First-principles data

Within vdW-DF3-opt2, Rb2Ag2SeTe [P-6m2] (-1% biaxial strain in the (10-10) plane) (remark: without LO-TO splitting) is found to have a top zone-centre optical mode of 164 cm^-1.

ScPt2Al3 [P6/mmm] was studied in PET-OMAD-S (machine-learned potential), where its bulk modulus K equals 134 GPa.

monoclinic LaYLuF3Br6 [Cm, monoclinic] was studied in HSE06+D3(BJ), where its ΔE_f equals -3.0 eV/atom.

Within r2SCAN+D3(BJ), trigonal ZrTi2S5Se [P3m1, trigonal] is found to have a ΔE_f of -1.6 eV/atom.

Within DFT-r2SCAN, tetragonal InGaAl2Sb4 [P-4m2, tetragonal] is found to have a calculated smallest direct gap of 0.858 eV.

rock-salt BaTe [Fm-3m] was studied in DFT-r2SCAN, where its bulk modulus K equals 31 GPa. When it is measured, the bulk modulus is 29.4 GPa (high-pressure x-ray diffraction).

orthorhombic Al3B2As5 [Imm2, orthorhombic] was studied in DFT-PBEsol, where its frequency of the lowest Γ-point optical mode (negative values denote imaginary frequencies) equals 71.74 cm^-1.

LuCuO2 [P63/mmc] (on the lattice of YCuO2) was studied in DFT-HSE06, where its calculated smallest direct gap equals 4.132 eV.